Formula  System  Theory  Remark  Result
methylated amorphous SiO2 with 2.8 Si-CH3/nm² and 1.4 OH/nm² (model of SiOCH)  reaction Ru(tmm)(CO)3 → Ru(tmm)(CO)2* + CO (Ru(tmm)(CO)3 = tricarbonyl(trimethylenemethane)ruthenium) at a full inhibitor layer of HCOOH (bound by HCOOH + OH* → CHO2* + H2O; 1.4 per nm²), less one molecule per cell,, cell footprint 1.45 nm²  ωB97M-V//r2SCAN+rVV10  not checked against measurements; an unconfirmed saddle; one patch of a glass that a learned potential made; the slab may have a lower form  TS energy relative to separated reactants 1.07 eV; Ea from the adsorbed state 1.65 eV; shift of the transition-state energy by the inhibitor, inhibited less uninhibited surface, each at its best site -0.04 eV
hydroxylated HfO2 (monoclinic) (-111), 2.3 terminal + 2.3 bridging OH/nm^2  reaction Mo(CO)6 → Mo(CO)5* + CO (neutral ligand's displacement), cell cross-section 1.31 nm² parallel to the surface  ωB97M-V//r2SCAN+rVV10  not checked against measurements; the barrier may be largely the molecule's release from another site  transition state energy with respect to the isolated reactants 0.28 eV; reverse barrier from the adsorbed products 0.86 eV
amorphous Si3N4 with 4.3 NH2 and 4.3 NH per nm², carrying the product of N-H* + Ru(EtCp)2 → N-Ru(EtCp)* + EtCpH  reaction Ru(EtCp)* + H2 → RuH(EtCp)* + H* (with that H on an atom that held the fragment), cell footprint 1.16 nm²  r2SCAN+rVV10  not checked against measurements; its edge-sharing tetrahedra may be unusually reactive; one patch of a glass that a learned potential made; the precursor's own reaction is doubtful; the reference surface relaxed to a lower form; the slab has a lower form  TS energy relative to separated reactants 0.26 eV; E(adsorbed products) − E(separated reactants) -0.49 eV
clean W(110)  reaction HfCp(OMe)3 → Hf(C5H5)(OMe)2* + OMe* (HfCp(OMe)3 = (cyclopentadienyl)trimethoxohafnium) at a full inhibitor layer of acetic acid (bound by AcOH → C2H3O2* + ½ H2; 7.4 per nm²), cell footprint 1.48 nm²  optB88-vdW//r2SCAN+rVV10  not checked against measurements; from a constrained structure, not a true saddle  TS energy relative to separated reactants 6.36 eV; Ea from the adsorbed state 7.06 eV; shift of the transition-state energy by the inhibitor, inhibited less uninhibited surface, each at its best site 9.18 eV
bare Mo(110)  reaction MoCp2H2 → MoH(C5H5)2* + H* (MoCp2H2 = bis(cyclopentadienyl)dihydridomolybdenum) at a full inhibitor layer of bis(dimethylamino)dimethylsilane (bound by SiMe2(NMe2)2 → SiC6H17N2* + ½ H2; 2.0 per nm²), 1.54 nm² cell  r2SCAN+rVV10  not checked against measurements; from a constrained structure, not a true saddle; the inhibitors move aside, over an unknown barrier; the top may be a constrained point on the way into the layer  TS energy relative to separated reactants 0.72 eV; shift of the transition-state energy by the inhibitor, inhibited less uninhibited surface, each at its best site 4.00 eV
fluorinated silicate glass (SiOF) containing 7 at.% F (Si36F8O68 cell)  reaction Si-O + HF → Si-F + H-O of one molecule with one Si-O bond, scission of a representative 1.62 Å bond, with 4 O around the attacked silicon and 2 Si subtending 142° at the leaving oxygen  r2SCAN+rVV10  barely checked against measurements; the glass is a bond-switching model; probably about 0.2 eV too low, to judge by coupled cluster on molecules  TS energy (relative to the isolated molecule and bare glass) 0.92 eV; activation barrier ΔE‡ referenced to the molecule's most stable precursor state at the bond 1.42 eV
clean Ru(0001)  reaction [C6H6N]* + RuCpEt(CO)2 → [C6H6N]Ru(C5H5)Et(CO)* + CO (RuCpEt(CO)2 = dicarbonyl(cyclopentadienyl)(ethyl)ruthenium) at a full inhibitor layer of aniline (bound by aniline → C6H6N* + ½ H2; 1.9 per nm²), cell footprint 1.57 nm²  optB88-vdW//r2SCAN+rVV10  not checked against measurements  TS energy relative to separated reactants 0.61 eV; Ea from the adsorbed state 2.05 eV; E(adsorbed products) − E(separated reactants) -1.46 eV; ΔEr for non-interacting reactants going to non-interacting products 0.64 eV
clean Cu(111)  reaction [C4H9O3P]H* + RuCp2 → [C4H9O3P]Ru(C5H5)* + CpH (RuCp2 = bis(cyclopentadienyl)ruthenium) at a full inhibitor layer of butylphosphonic acid (bound by BuPO3H2 → PC4H10O3* + ½ H2; 5.4 per nm²), cell footprint 1.48 nm²  optB88-vdW//r2SCAN+rVV10  not checked against measurements; from a constrained structure, not a true saddle  TS energy relative to separated reactants 5.50 eV; Ea from the adsorbed state 6.08 eV